First-principles data

Task: estimate the r2SCAN meta-GGA result for an O atom (bonded to 1 In, 1 Ga and 1 Zn; 2.95 Å from the defect) at an O vacancy holding two H (charge 0; as two H on metals; the missing O was bonded to 2 Ga and 1 Zn; nearest metals Ga at 1.9 Å, Zn at 2.1 Å, Ga at 2.2 Å, In at 3.4 Å and Ga at 3.7 Å) in amorphous InGaZnO4 of low density (5.24 g/cm³) (remark: not checked against measurements; a learned potential made the glass; with the core hole its sign may differ).
Answer: initial-state O 1s binding-energy shift (relative to its element's mean in the defect-free film) 0.47 eV and initial-state O 1s binding-energy shift (relative to the same atom without the defect) 0.22 eV